Simulation summary

- hydroxylated rutile SnO2(110), with 4.7 terminal OH and 4.7 bridging OH per nm², ordered monolayer of the silanetriol C18H40O3Si (O-H* + R-Si(OH)3 → O-Si(OH)2R* + H2O, R = octadecyl), 3.11 molecules per nm², 2 per cell: rev-vdW-DF2 (remark: this kind of calculation missed its lab check; sensitive to the slab's thickness; such changes were mostly too negative; the silanes aren't cross-linked) work function change upon coating (vacuum level shift, no band bending) 0.34 eV
- bare wurtzite ZnO(10-10), ordered monolayer of the thiol C11H24OS (R-SH → RS* + H*, R = 11-hydroxyundecyl, H* on a surface anion), 3.98 molecules per nm², 2 per cell: r²SCAN+rVV10 on rev-vdW-DF2 geometries (remark: this kind of calculation missed its lab check; such changes were mostly too negative) work function change upon coating (vacuum level shift, no band bending) -0.87 eV
- bare tetragonal SrTiO3(001), TiO2-ended, ordered monolayer of the thiol C10H5F17S (R-SH → RS* + H*, R = 1H,1H,2H,2H-perfluorodecyl, H* on a surface anion), 1.65 molecules per square nanometre, with 1 in the computational cell: rev-vdW-DF2 (remark: this kind of calculation missed its lab check; such changes were mostly too negative) work function change upon coating (vacuum level shift, no band bending) 0.22 eV
- bare Ir(111) substrate, ordered monolayer of the phosphonic acid C12H24F3O3P (R-PO(OH)2 → RPO3H* + ½ H2, R = 12,12,12-trifluorododecyl), 3.93 molecules per square nanometre, with 1 in the computational cell: r²SCAN+rVV10 on rev-vdW-DF2 geometries (remark: this kind of calculation missed its lab check; such changes were mostly too negative) change in work function after coating (Δφ) -1.05 eV